hexagonal K3P (P6_3/mmc) by DFT-r2SCAN -> mass density 1.76 g cm⁻³, E_hull (compound itself excluded from the hull) -47 meV atom⁻¹, cohesive energy (E_coh) 1.84 eV per atom
CsLiGa2Br6 (R3) by r²SCAN+rVV10 -> mass density 3.63 g cm⁻³, E_hull (compound itself excluded from the hull) 75 meV atom⁻¹, cohesive energy (E_coh) 2.99 eV per atom